Simulation summary

We ran HISS on a Se-for-O substitution (Se(O)) in monoclinic hafnium oxide (3-fold Hf-coordinated O site, mean distance 2.08 Å, total magnetic moment 0 μB for q = +2 and 1 μB for q = +1) (remark: it has rearranged away from the named sites; one charge is never the lowest (negative U); such values missed their lab check) and found that its relaxation energy (charge +2, from the geometry of charge +1) is 2.20 eV, its Huang Rhys factor (charge +2, from the geometry of charge +1) is 56, its effective phonon energy (charge +2, along the +2/+1 configuration coordinate) is 36 meV, its relaxation energy (charge +1, from the geometry of charge +2) is 2.23 eV, its Huang Rhys factor (charge +1, from the geometry of charge +2) is 90 and its effective phonon energy (charge +1, along the +2/+1 configuration coordinate) is 22 meV. When an interstitial N atom (N(i)) in diamond cubic silicon (total magnetic moment 1 μB for q = 0 and 0 μB for q = -1, metastable configuration at q = 0) is calculated with HISS (remark: such values missed their lab check), the relaxation energy (charge 0, from the geometry of charge -1) is 0.17 eV, the Huang Rhys factor (charge 0, from the geometry of charge -1) is 6.4, the effective phonon energy (charge 0, along the 0/-1 configuration coordinate) is 26 meV, the relaxation energy (charge -1, from the geometry of charge 0) is 0.17 eV, the Huang Rhys factor (charge -1, from the geometry of charge 0) is 8.0 and the effective phonon energy (charge -1, along the 0/-1 configuration coordinate) is 21 meV. We ran DD-r²SCAN on a Hg-for-Si substitution (Hg(Si)) in alpha-quartz silica (space group P3221, trigonal) (total magnetic moment 0 μB for q = 0 and 1 μB for q = -1, metastable configuration at q = -1) (remark: a lower electronic state was found; such values missed their lab check) and found that its relaxation energy (charge 0, from the geometry of charge -1) is 3.96 eV and its relaxation energy (charge -1, from the geometry of charge 0) is 5.35 eV.